DFT results

Q: What does r2SCAN meta-GGA give for the Ba-Ag-Ga compound Ba$_2$Ag$_2$Ga$_3$ (#12)?
A: The L* is 79, the CIELAB a* is -2, the b* value is 3 and the C* (CIELAB color) is 4.

Task: estimate the r2SCAN meta-GGA result for the Zr-Cu-Zn compound Zr$_3$CuZn$_2$ (#123).
Answer: L* 79, CIELAB a* 0.00, b* value 5 and C* (CIELAB color) 5